Calculated properties

C3CrMoW (P-6); HISS; lowest optical phonon at the zone centre (negative if imaginary): 234.9 cm⁻¹